crystal & space group & theory & remark & result & lab value \\
\hline
triclinic Mn$_4$O$_7$ & P$\bar{1}$, No. 2 & r²SCAN+U & - & fractional change in magnetic moment per fractional change in volume 0.29; bulk modulus 173 GPa & - \\
tetragonal VAlAsO & P4/nmm, No. 129 & DFT-r2SCAN & - & V$_{zz}$(V) 1.47 ×10²¹ V/m²; asymmetry parameter η of the V EFG tensor 0.00; size of the V NMR quadrupolar coupling C$_Q$ 1.85 MHz; highest nuclear quadrupole resonance frequency of vanadium 0.396 MHz; V$_{zz}$(Al) 2.91 ×10²¹ V/m²; asymmetry parameter η of the Al EFG tensor 0.00 & - \\
orthorhombic AuSbO$_4$ & Cmmm, No. 65 & r²SCAN+rVV10 & - & mean Au Bader volume 16.8 Å^3; mean Sb Bader volume 9.4 Å^3; mean O Bader volume 14.1 Å^3 & - \\
cubic Na$_4$Al$_3$Si$_3$O$_{12}$Cl & P$\bar{4}$3n, No. 218 & DFT-r2SCAN & - & compression modulus 59 GPa & bulk modulus 49 GPa (sodalite) \\
monoclinic LiSr$_2$TcO$_6$ & P2$_1$/c, No. 14 & r²SCAN shifted to the HSE06 gap & - & zero-frequency electronic refractive index 2.47; electronic part of the relative permittivity (ε$_{el}$) 6.12; refractive index at 589 nm 2.80; optical anisotropy Δn in the long-wavelength limit 0.006; optical birefringence at 589 nm 0.022; absorption threshold for vertical transitions at α = 1 μm⁻¹ 2.61 eV & - \\
tetragonal CrFeZn$_2$ & P4mm, No. 99 & DFT-r2SCAN & - & chromium 3d occupation number per atom 5.2; normalized first moment of the occupied Cr 3d projected density of states about E$_F$ -2.17 eV; iron 3d occupation number per atom 6.8; normalized first moment of the occupied Fe 3d projected density of states about E$_F$ -2.72 eV; zinc 3d occupation number per atom 10; normalized first moment of the occupied Zn 3d projected density of states about E$_F$ -7.81 eV & - \\
tetragonal CoNiPt$_2$ & P4/mmm, No. 123 & DFT-r2SCAN & - & magnitude of the Co spin magnetic moment with spin-orbit coupling 2.18 μB; magnitude of the Ni spin magnetic moment with spin-orbit coupling 0.94 μB; magnitude of the Pt spin magnetic moment with spin-orbit coupling 0.38 μB; total m$_s$ (with SOC) 3.67 μB per formula unit & - \\
Y2Pt9Al16 & Immm & DFT-r2SCAN & - & unscreened plasma frequency 3.98 eV; v$_F$,rms 6.47 ×10⁵ m/s; bulk resistivity × electron mean free path 21.6 ×10⁻¹⁶ Ω m²; plasma frequency along the direction where it is lowest 2.13 eV; Drude plasma energy (maximum over directions) 5.78 eV; resistivity × MFP along the best axis 10.9 ×10⁻¹⁶ Ω m² & - \\
monoclinic Na$_2$ErYSe$_4$ & P2/m, No. 10 & r²SCAN+rVV10 & 4f levels left out & formation energy relative to the convex hull 0.0 meV per atom; volumetric mass density 5.16 g cm⁻³ & - \\
Ba3Sr4Sn4 & Immm & r²SCAN+SOC & - & valence-band spin splitting 0.00 meV; α (VB spin splitting) 0.00 eV Å; energy separation of the spin-split conduction bands 0.00 meV; conduction band spin splitting parameter α$_c$ 0.00 eV Å & - \\
tetragonal Ba$_2$MgZnSb$_4$ & I$\bar{4}$m2, No. 119 & r²SCAN+rVV10 & - & volume-normalized absorption cross section of a small nanosphere in water (400–700 nm) 8.7 μm²/μm³; volume-normalized absorption cross section of a small nanosphere in water (700–1350 nm) 13 μm²/μm³ & - \\
orthorhombic Ag$_2$BiF$_5$ & Pnma, No. 62 & DFT-r2SCAN & - & conduction-band density-of-states effective mass 2.6 m_0; conduction band effective density of states N$_c$ at 300 K 1.1e+20 cm^-3; ΔE to next CB 0.00 eV; m$_h$ 6.3 m_0; hole DOS effective mass 8.7 m_0; effective density of states at the valence band edge at 300 K 6.4e+20 cm^-3 & - \\
FeGeSbO6 & P-31c & r²SCAN+U & - & formation energy relative to the convex hull 72 meV per atom; volumetric mass density 6.09 g cm⁻³; E$_{form}$ (SOC) -1.692 eV/atom & - \\
monoclinic CaPd$_2$Bi$_2$ & P2$_1$/m, No. 11 & DFT-r2SCAN & - & electronic DOS at the Fermi energy 0.47 per eV per atom & - \\
rhombohedral Li$_2$Ni$_3$AsO$_8$ & R$\bar{3}$, No. 148 & r²SCAN+U shifted to the HSE06 gap & - & theoretical onset energy in excess of the band gap E$_g$ 0.26 eV; absorption threshold for vertical transitions at α = 10 μm⁻¹ 2.67 eV; direct optical absorption coefficient α at λ = 589 nm 0.00 per μm; limiting efficiency of a 0.5-micrometre-thick solar cell based on the direct absorption spectrum 9.4 % & - \\
trigonal YScAg$_2$Ge$_2$ & P3m1, No. 156 & DFT-r2SCAN & - & NN Ag–Ge separation 2.60 Å; NN Sc–Ag separation 2.89 Å; NN Y–Ge separation 2.95 Å & - \\
triclinic Li$_8$Ta$_2$O$_9$ & P$\bar{1}$, No. 2 & DFT-r2SCAN & - & electron effective mass m$_e$* along the a direction 0.57 m_0; electron effective mass along a direction 7° from the reciprocal axis c* 2.5 m_0; effective electron mass at 8° to the b* axis 33 m_0 & - \\
ω-RhCu$_2$Al$_7$ & - & DFT-r2SCAN & - & NN Rh–Al separation 2.51 Å; NN Cu–Al separation 2.53 Å & - \\
monoclinic BP$_4$S$_3$Br$_3$ & P2$_1$/m, No. 11 & r²SCAN+rVV10 & - & volume 25.2 Å^3/atom & - \\
cubic Lu$_2$MgS$_4$ & Fd$\bar{3}$m, No. 227 & r²SCAN shifted to the HSE06 gap & - & zero-frequency electronic refractive index 2.26; electronic part of the relative permittivity (ε$_{el}$) 5.12; refractive index at 589 nm 2.37; constringence 17; absorption threshold for vertical transitions at α = 1 μm⁻¹ 3.70 eV; theoretical onset energy in excess of the band gap E$_g$ 0.82 eV & - \\
LaNiAuAl5 & Imm2 & DFT-r2SCAN & - & bare conduction-electron plasma energy E$_p$ 4.66 eV; lowest principal unscreened plasma frequency 4.35 eV; first (lowest) plasmon energy 14.67 eV; α$_s$ (opaque sample) 42 %; daylight transmission at 10 nm thickness 15 %; spectral width of the indefinite-permittivity range 0.00 eV & - \\
TaRu2Rh & P4/mmm & DFT-r2SCAN & - & mean Bader charge on tantalum atoms 1.49 e; mean Bader charge on ruthenium atoms -0.41 e; mean Bader charge on rhodium atoms -0.67 e & - \\
tetragonal FeNi$_2$InC & P4/mmm, No. 123 & DFT-r2SCAN & - & magnetic moment 0.00 Bohr magnetons per atom & - \\
tetragonal Sc$_5$IrZn$_4$ & P4/mmm, No. 123 & DFT-r2SCAN & - & mean Bader charge on scandium atoms 1.49 e; mean Bader charge on iridium atoms -1.99 e; mean Bader charge on zinc atoms -1.37 e & - \\